(101) surface of α-cristobalite SiO2 with a single-silanol density of 4.9 nm⁻², Br atom (in Br2HHfO; bonded to Hf; one of 2 alike) of the adsorbed product of the step O-HfBr3* + H2O → O-HfBr2(OH)* + HBr (earlier: HfBr4 binds at O-H and loses Br as HBr), θ = 0.61 nm⁻² by HSE06 ΔSCF on r2SCAN+rVV10 geometries (remark: not checked against measurements; the product may have lower forms) -> chemical shift ΔEb of the bromine 3d5/2 binding energy relative to bromine bonded to hafnium in HfBr4 vapour -1.67 eV